Simulation summary

1. Si2CGe in Pm, v_Ge[0] (site 1 of 2), 32-site supercell, all Δμ = 0 relative to the elemental phases: PBEsol E_form 1.38 eV
2. pyrite-type palladium diantimonide(1 1 1), film 11.2 angstroms in thickness: PBE WF 4.37 eV
3. Ni2CuAl in Pmm2: PBEsol mean atomic volume 11.3 Å³/atom
4. Al2AsSb in P-4m2: HSE06 calculated bandgap 1.39 eV
5. InGaSbAs in R3m, (11-20) surface, 10.8 Å film: r2SCAN (remark: doubtful: it includes the strain energy of another functional's geometry) surface formation energy 0.56 J m⁻²
6. hexagonal-diamond Ge in P63/mmc, neutral Ge vacancy, 36-atom cell, from the pure elements: GFN1-xTB (tight binding) E_form 0.77 eV; vs experiment: Ge (Fd-3m): vacancy formation energy 192.9 kJ/mol
7. SiH in P-3m1, Al_Si, 1/18 substitution: rev-vdW-DF2 calculated largest gap near EF 1.744 eV, calculated HOMO-LUMO gap 0.000 eV
8. BaSrZr2O6 in Amm2: rigid-ion Morse (force field) (remark: doubtful) mean atomic volume 14.6 Å³/atom
9. MgCdZn4O6 in P1, Mn_Zn (site 4 of 4), 1/8 substitution: r2SCAN net spin magnetization integrated over the cell 5 μ_B, maximum atom-resolved spin moment 3.998 μ_B
10. Ba3GaN3, (0001) film, about 8 Å thick (on the ordered crystal's own axes), with Sc for the outermost Ga: HSE06 electron affinity (EA) 1.75 eV
11. CuAl in R-3m: PBEsol formation energy -0.12 eV/atom; vs experiment: CuAl (η2, C2/m): formation enthalpy -39.9 kJ/mol
12. C15 ZrV2, Va_Zr[0], 24-atom simulation cell, Zr-rich chemical potentials: LAK (remark: doubtful: it includes the strain energy of another functional's geometry) E_form 2.97 eV
13. In2SeS in P63mc: MACE-MPA-0+D3(BJ) (machine-learned potential) bulk modulus 35 GPa
14. BGSe in Pc, I_Se (site 7 of 7), 1/14 substitution: PBE+D4 calculated largest gap near EF 1.095 eV, calculated HOMO-LUMO gap 0.000 eV; vs experiment: undoped BaGa4Se7 (Pc): band gap 2.64 eV
15. Sb4SeSTe4 in Pm: PET-MAD-S 1.6 (machine-learned potential) bulk modulus 20 GPa
16. HZO, (010) thin film, with a thickness of about 10 Å, orientation given in the ordered crystal's own axes: rev-vdW-DF2 electron affinity (EA) 4.00 eV